Ni5GaSe2 (I4/mmm), -3% biaxial strain in the (001) plane; rVV10; near-Fermi-level density of states (DOS, window half-width ≈ 0.2 eV) 0.515 states/eV per atom; strain energy per atom 15.43 meV/atom; mean biaxial stress (tension positive) -5.920 GPa
Mn₄FeGa (C2/m); PBEsol (remark: doubtful); near-Fermi-level density of states (DOS, window half-width ≈ 0.2 eV) 0.947 states/eV per atom; spin polarization near E_F -7.80 %; largest atomic spin magnetic moment 1.865 Bohr magnetons
Hf₅RhCo₄ (P4/mmm); PBEsol; near-Fermi-level density of states (DOS, window half-width ≈ 0.2 eV) 0.988 states/eV per atom
FeTi2Ge2 (P4/mbm); GAM (remark: doubtful: it relaxed to a cell whose proportions differ from the given one's by over 8%); near-Fermi-level density of states (DOS, window half-width ≈ 0.2 eV) 0.540 states/eV per atom; spin polarization near E_F -0.80 %; largest atomic spin magnetic moment 2.615 Bohr magnetons
Ti₂Cr₂C₃ (R3m); r2SCAN; near-Fermi-level density of states (DOS, window half-width ≈ 0.2 eV) 0.627 states/eV per atom; spin polarization near E_F 30.24 %; largest atomic spin magnetic moment 1.722 Bohr magnetons
Ta₄AlW₅ (P4/mmm), +2.4% biaxial strain in the (100) plane, other dimensions held; MS1; near-Fermi-level density of states (DOS, window half-width ≈ 0.2 eV) 0.768 states/eV per atom
La2InO2 (I4/mmm), -1.6% biaxial strain in the (001) plane; r²SCAN+SOC; near-Fermi-level density of states (DOS, window half-width ≈ 0.2 eV) 0.788 states/eV per atom; strain energy per atom 3.703 meV/atom; mean biaxial stress (tension positive) -1.857 GPa
Ni₂GeSi (P2₁); vdW-DF3-opt1; near-Fermi-level density of states (DOS, window half-width ≈ 0.2 eV) 0.381 states/eV per atom
Ca₂Rh₃Pt (R3̄m), at 2.5 GPa; r2SCAN; near-Fermi-level density of states (DOS, window half-width ≈ 0.2 eV) 0.726 states/eV per atom
WAs2 (Cmc21), -1% uniaxial strain along [001]; LDA; near-Fermi-level density of states (DOS, window half-width ≈ 0.2 eV) 0.218 states/eV per atom
CaIr₅ (P6/mmm), on the lattice of CaCo5; r2SCAN; near-Fermi-level density of states (DOS, window half-width ≈ 0.2 eV) 0.947 states/eV per atom
MgCu₂O₃ (Cmmm); HSE06; near-Fermi-level density of states (DOS, window half-width ≈ 0.2 eV) 0.280 states/eV per atom
Ba₂PtFeZn₆ (Fm3̄m), at 2 GPa; LDA; near-Fermi-level density of states (DOS, window half-width ≈ 0.2 eV) 0.509 states/eV per atom
Sb₂InSn (P4/mmm), -1% biaxial strain in the (001) plane; LDA (remark: doubtful: the k-mesh, or the interpolation on it, may be too coarse); near-Fermi-level density of states (DOS, window half-width ≈ 0.2 eV) 0.538 states/eV per atom; average v_F 8.397 10⁵ m/s
Fe₄Co₅ (I4/mmm); HSE12s; near-Fermi-level density of states (DOS, window half-width ≈ 0.2 eV) 0.267 states/eV per atom; spin polarization near E_F -13.40 %; largest atomic spin magnetic moment 3.449 Bohr magnetons
Co₆BGe₂ (P6̄2m); PBEsol+SOC; near-Fermi-level density of states (DOS, window half-width ≈ 0.2 eV) 1.098 states/eV per atom; largest atomic spin magnetic moment 1.003 Bohr magnetons; maximum on-site orbital magnetic moment (absolute value) 0.046 Bohr magnetons
zirconium(IV) telluride (ZrTe₂) (P6₃mc), +3.6% uniaxial strain along [11-20]; r²SCAN+rVV10; near-Fermi-level density of states (DOS, window half-width ≈ 0.2 eV) 0.224 states/eV per atom
Sc4AsSb2Bi (P2/m); HSE06; near-Fermi-level density of states (DOS, window half-width ≈ 0.2 eV) 0.105 states/eV per atom
Zr₃PdNiCuAl₃ (P6̄), +1.5% biaxial strain in the (11-20) plane, other dimensions held; WC; near-Fermi-level density of states (DOS, window half-width ≈ 0.2 eV) 0.643 states/eV per atom
ReFe₂Si (Fm3̄m); r2SCAN; near-Fermi-level density of states (DOS, window half-width ≈ 0.2 eV) 0.676 states/eV per atom; average v_F 3.004 10⁵ m/s; spin polarization near E_F 59.57 %; largest atomic spin magnetic moment 1.387 Bohr magnetons
Ti4CoHg3 (P4/mmm); LDA; near-Fermi-level density of states (DOS, window half-width ≈ 0.2 eV) 1.455 states/eV per atom; largest atomic spin magnetic moment 0.000 Bohr magnetons
Co₃Ir₂Si₅ (C2/m); PBEsol; near-Fermi-level density of states (DOS, window half-width ≈ 0.2 eV) 0.504 states/eV per atom
CaAs (Fm-3m); r2SCAN; near-Fermi-level density of states (DOS, window half-width ≈ 0.2 eV) 1.548 states/eV per atom; average v_F 2.917 10⁵ m/s; energy relative to the P6̄2m phase 369.7 meV/atom
WC-type molybdenum monophosphide, +1.2% shear strain between [11-20] and [0001]; HSE06; near-Fermi-level density of states (DOS, window half-width ≈ 0.2 eV) 0.289 states/eV per atom; average v_F 7.852 10⁵ m/s; strain energy per atom 1.221 meV/atom; shear stress component 2.314 GPa